First-principles data

compound & symmetry & system & functional & remark & result \\
\hline
oxygen volume diffusion in crystalline fcc iridium & - & - & DFT (r2SCAN) & this method missed its lab check & activation energy of diffusion, E_a, with any defect formation energy included 2.86 eV \\
the reaction CF2O* → CFO* + F* on Rh(100) & - & - & RPBE//rev-vdW-DF2 & - & saddle-point energy with respect to the gaseous reactant 0.30 eV \\
aqueous cleavage of the Si-Si bond of Si(NH2)3-SiH3 (a cluster model of silicon-rich nitride) by water & - & neat H₂O, 3 added explicit H₂O, associative route other than the lowest-lying one located & ωB97M-V/C-PCM//B3LYP-D4 & this method missed its lab check & Δ‡G at 25 °C (greatest increase from the reactants or any preceding local minimum) 79.7 kJ mol⁻¹ \\
sphalerite-structure GaN:(Be,Sn) with 25 at.% Be and 25 at.% Sn relative to all cations & - & unstressed, disorder represented by a single Ga24Be12Sn12N48 quasirandom cell & HSE06 on r²SCAN+rVV10 geometries & this method missed its lab check & computed band gap (counting any defect levels) 2.25 eV \\
amorphous mixed oxide of indium, gallium and zinc in the atomic proportions 4:1:1 & - & O atom (bonded to 1 In and 2 Zn; 3.66 Å from the defect) at an O vacancy holding one H (charge +1; as H on metal; the missing O was bonded to 2 In, 1 Ga and 1 Zn; nearest metals Ga at 1.9 Å, In at 2.3 Å, Zn at 2.5 Å, In at 2.7 Å and In at 3.9 Å) & DFT (r2SCAN) & not checked against measurements; a learned potential made the glass; without the cell's charged background, about 0.2 eV higher per unit of positive charge; with the core hole its sign may differ & initial-state contribution to the O 1s binding energy shift from the average over O atoms in the defect-free film -0.50 eV; initial-state O 1s core-level binding energy shift relative to the same atom in the defect-free structure 0.24 eV \\
tetragonal BaTiO3 & - & Pt(Ti) & DD-RSH-CAM & the perfect host is probably unstable at 0 K; this charge state isn't settled & d_NN(Pt–O) at q = +4 1.87 Å; platinum displacement from the lattice site in the +4 charge state 0.19 Å; d_NN(Pt–O) at q = +1 1.91 Å; platinum displacement from the lattice site in the +1 charge state 0.19 Å; d_NN(Pt–O) at q = 0 1.98 Å; platinum displacement from the lattice site in the 0 charge state 0.17 Å \\
a single W adatom on Cu(111) with Ga in a quarter of its top layer & - & - & transition-state theory on RPBE with r²SCAN+rVV10's prefactor & not checked against measurements; functionals disagree on its spin; the added element's arrangement is assumed; only a scale, as the barrier is under 3 kT & single-path hopping rate in the most favorable direction at 250 °C 7.8e+10 s⁻¹; single-path hopping rate in the most favorable direction at 400 °C 1.4e+11 s⁻¹ \\
trivalent Si (one dangling bond, neighbors Ge, O and Si) near the interface between SiO2 and (001)-oriented Si0.5Ge0.5 epitaxially strained to Si & - & 0.7 Å into the Si0.5Ge0.5 from interface 2, total charge 0, reaction: Si-H + HF → Si-F + H2 & HISS & one path at one site in one model; the products have a lower arrangement; not checked against measurements & reverse activation energy 1.79 eV; ΔE_rxn -0.37 eV \\
bare β-Si3N4(0001) & - & C atom (in CF2; bonded to 2 F, and to N of the surface) of reacted CF4 (split into CF2 (on N) and 2 × F (on Si)), coverage 0.67 per nm² & PBEsol ΔSCF on r²SCAN+rVV10 geometries & its lab check passed, but had no case like this; the surface is metastable, as it has a lower form; other products may be lower; less sure, as electrons probably drifted into a level that the hole pulls down & C 1s BE (vs. E_vac of the adsorbate-free surface, one-point calibration to experiment) 296.09 eV \\
the reaction SiFN(CH3)2* → SiN(CH3)2* + F* on Ni/Si-terminated NiSi(010) (axes b < a < c) & - & - & harmonic transition-state theory on rev-vdW-DF2 & this method missed its lab check on barriers & lg(k_fwd/s⁻¹) at 200 °C 4.0; lg(k_fwd/s⁻¹) at 300 °C 5.8; lg(k_fwd/s⁻¹) at 400 °C 7.1; log10 of the reverse rate constant in s⁻¹ at 300 °C, per site at unit coverages 6.4 \\
Si0.5Ge0.5(100)-2×1 with one H saturating the dangling bond of each dimer atom & - & etch step (*Ge)2(*SiH)Ge• + Cl2(g) → (*Ge)2(*SiH)GeCl + Cl(g) (the dangling bond taking Cl from Cl2), A_cell = 1.22 nm² & rev-vdW-DF2//r²SCAN+rVV10 & not checked against measurements; one random arrangement of the alloy; other bonds change too & energy required to desorb the volatile reaction product 1.79 eV \\
Ti2N & P42/mnm & anti-rutile-type structure, in tension along [100], other stresses relaxed & RPBE & - & σ_true (tension, ε = 30%) 25.5 GPa; σ_true (tension, ε = 32.5%) 25.5 GPa; σ_true (tension, ε = 35%) 25.4 GPa; σ_true (tension, ε = 37.5%) 25.1 GPa; σ_true (tension, ε = 40%) 24.8 GPa \\
hydroxylated m-HfO2(-111) with 2.3 terminal OH, 2.3 bridging OH and 2.3 H2O per nm² & - & C atom (bonded to 3 H and O) of intact adsorbed MeOH, areal coverage of 0.76 per square nanometer & r²SCAN ΔSCF on r²SCAN+rVV10 geometries & not checked against measurements & C 1s binding energy shift relative to C bonded to 3 H and O in gas-phase methanol -0.49 eV; initial-state part of the C 1s shift (relative to C bonded to 3 H and O in gaseous MeOH) 0.91 eV; final-state (screening) part of the C 1s shift (relative to C bonded to 3 H and O in gaseous MeOH) -1.40 eV \\
dissociation of adsorbed PtO(CH2CHCH2) into adsorbed Pt(CH2CHCH2) and O on Pt(111) & - & - & rev-vdW-DF2 & - & r(Pt···O) of the scissile bond in the transition structure 2.39 Å; ν_imag of the transition state (magnitude, slab frozen) 130 cm-1; q_Bader(ads) at the TS -0.44 e; ZPE(TS) − ZPE(reactant state) -0.01 eV \\
ZnSe (space group F-43m) doped with P to 1.4×10²¹ cm⁻³ (6.25% substitution of Se) & - & neutral dopants on a regular lattice, r2SCAN cell of the dopant-free crystal, SOC off & HSE06 on r²SCAN geometries & not checked against measurements & E_VBM − E_F 0.191 eV; ε_c − ε_F 2.491 eV \\
in-diffusion of N at ferromagnetic Ni(111) & - & 2.1 N atoms/nm², from the lowest-energy site within 2.15 Å below the surface to the lowest-energy site at a depth of 2.15–4.3 Å & BEEF-vdW on rescaled rev-vdW-DF2 geometries & the same calculation in rev-vdW-DF2 missed its lab check & ZPE-uncorrected overall barrier 1.86 eV \\
zinc-blende GaP & F-43m & interstitial K, with the pure elements as reservoirs & hybrid DFT (HSE06) & a lower state may be missing; not checked against measurements & defect formation energy with E_F halfway between the VBM and CBM 3.86 eV; most stable charge state with the Fermi level at midgap 1 e; formation energy at the VBM for charge state +1 2.73 eV \\
an O vacancy near the interface of amorphous HfO2 on amorphous InGa3Zn2O8 & - & 2.0 Å into the amorphous HfO2 from interface 1 & TASK & one site in one model; one charge is only metastable; includes a wider rearrangement of the stack; a lower structure may be missing; the same calculation in HSE06 missed its lab check & (+2/+1) charge transition level above the VBM of amorphous InGa3Zn2O8 5.76 eV; (+2/0) charge transition level above the VBM of amorphous InGa3Zn2O8 4.57 eV \\
h-BN & P63/mmc & V(N)–C(N) complex, at the measured lattice, charge +1, spin 1/2, about Cs symmetry, nucleus: N with 3 B at 1.41 to 1.47 Å, 2.48 Å from the atom with the most spin & hybrid DFT (HSE06) & - & p contribution to the site's PAW-sphere spin magnetisation 0.032 electrons \\
4H-SiC & - & V(C)–Ga(Si) complex, 4H polytype, charge 0, spin 1/2, on the hexagonal site of Si and the quasi-cubic site of C, about Cs symmetry, nucleus: C with 4 Si at 1.87 to 1.89 Å, 1.87 Å from the atom with the most spin, mean of 2 alike & PBEsol on HSE06 geometries & - & ¹³C Fermi contact term a 23.4 MHz; axial component b of the carbon-13 hyperfine tensor (A∥ = a + 2b) 3.17 MHz; Voronoi spin population of the atom 0.038 electrons \\
electron ionization of gaseous WOCl4(OH2) with neutral loss of WOCl4 to leave H2O⁺ and 2 free electrons & - & - & CCSD(T)//ωB97X-D3(BJ) & not checked against measurements; some of this molecule's thresholds have a large triples correction & thermodynamic energy threshold E_thr at 0 K 13.15 eV \\
4-layer GaS with AbbA BccB CaaC AccA stacking & - & stacking notation starts at the bottom, capitals mark anions & rev-vdW-DF2 & not checked against measurements & a (fixed at the monolayer value) 3.600 Å; potential step (top vacuum minus bottom vacuum) -32.1 mV; out-of-plane 2D polarisation (positive upwards) -0.284 pC/m \\
unmodified aluminum (111) & - & ordered monolayer of the phosphonic acid C8H19O3P (R-PO(OH)2 → RPO3* + H2, R = octyl) & optB88-vdW on rev-vdW-DF2 geometries & this kind of calculation missed its lab check; at one density or more, the molecules pull a cation off the surface, and may etch it & grafting density giving the lowest per-molecule energy (of 3.63, 4.15 and 4.84) 4.84 molecules/nm² \\
wurtzite ZnO & P63mc & interstitial Na, charge +1, no free-carrier scattering, 1e20 defects/cm³, averaged over directions & HSE06 (partly with r²SCAN force constants) + T-matrix and Boltzmann transport & the same calculation in r2SCAN missed its lab check on dopants that give free carriers; the defect's scattering is probably a little low & κ_L at 200 K 59.9 W/m-K; κ_L at 400 K 28.8 W/m-K; κ_L at 600 K 18.5 W/m-K \\
MoF6 adsorbed on a free monolayer of WS2 & - & coverage 0.72 per nm², intact & r²SCAN+rVV10 & not checked against measurements; the gap nearly closes, so it's sensitive to the cell and method & ΔE_ads (negative means binding) -0.34 eV \\
hydroxylated α-cristobalite SiO2(101) (single silanols, 4.9 OH/nm²) & - & band of the O-H stretch of weakly hydrogen-bonded OH bonded to Si (the higher in wavenumber of 2 such; 2 modes per cell) at the reacting site before the step O-H* + Hf(NEt2)4 → O-Hf(NEt2)3* + HNEt2, 1.6 nm² per periodic cell & r²SCAN+rVV10 & not checked against measurements & per-cell infrared absorption intensity for light polarized normal to the surface 8.9 km/mol \\
F on O's site in amorphous InGaZnO4 (cooled at 3 K/ps) & - & mean over sites & HSE06 (relaxed in HSE06) + transition-state theory with r²SCAN prefactors & a learned potential made the glass; not checked against measurements; a lower hop is often missed; one hop doesn't show how mobile it is & log₁₀(k/s⁻¹) for the lowest-barrier F hop to another site, q = +1, 100 °C -8.5; log₁₀(k/s⁻¹) for the lowest-barrier F hop to another site, q = +1, 250 °C -2.2; log₁₀(k/s⁻¹) for the lowest-barrier F hop to another site, q = +1, 400 °C 1.3 \\
Ga-doped ZnTe (F-43m, 5.6×10²⁰ cm⁻³, 3.12% of Zn sites substituted) & - & periodically arranged neutral impurities, cell dimensions from r2SCAN+rVV10 for the undoped crystal, no spin-orbit interaction & LAK on r²SCAN geometries & not checked against measurements & L-valley energy relative to the conduction band minimum in the undoped host 0.255 eV \\
amorphous In-Ga-Zn oxide (In:Ga:Zn = 2:1:2) & - & O atom (bonded to 1 In and 3 Zn; 3.46 Å from the defect) at interstitial H (charge -1; as a hydroxyl; nearest metals Zn at 2.4 Å, In at 2.5 Å, Zn at 2.6 Å, Zn at 3.0 Å and In at 3.0 Å) & HSE06 on r²SCAN geometries & such values missed their lab check; a learned potential made the glass; it may ionize in a larger cell; metals trap two of the electrons, and in HSE06 such forms are almost never as stable as charge +1; includes a lasting rearrangement of the glass & ¹⁷O quadrupolar coupling constant C_Q -1.82 MHz \\
vitreous Si2N2O & - & reaction Si-N + CH3OH → Si-OCH3 + H-N of one molecule with one Si-N bond, cleavage of one 1.73 Å bond selected for a low-lying TS, attacked Si coordinated to 1 O and 3 N, departing N to 3 Si at 93° and 156° relative to the cleaved bond & r²SCAN+rVV10 & barely checked against measurements; a learned potential made the glass; probably about 0.2 eV too low, to judge by coupled cluster on molecules; the attacked bond doesn't fully break; a higher saddle may lie on the way & transition-state energy relative to the gas-phase molecule and pristine glass 0.90 eV \\
rhombohedral perovskite LaAlO3 & - & Ni(Al), ground-state structure at each charge state q & DD-r²SCAN & not checked against measurements & ε(+1/0) − E_v 1.55 eV \\
fluorinated (110) surface of rutile SnO2 bearing 9.3 F atoms per nm² & - & reaction Sn* + F* + HNMe2(g) → Sn(NMe2)* + HF(g) at a top Sn atom (originally bonded to 5 O and 1 F), 1.29 nm² slab cell & RPBE//r²SCAN+rVV10 & not checked against measurements; a ligand is more a radical than an anion; electrons also move or pair; its electronic state is in doubt; sensitive to the slab's thickness & reaction energy of the ligand's uptake 0.08 eV \\